* AuCN [R3m, #160]: PET-MAD-S 1.6+D3(BJ) (machine-learned potential) volume 19.2 Å³ per atom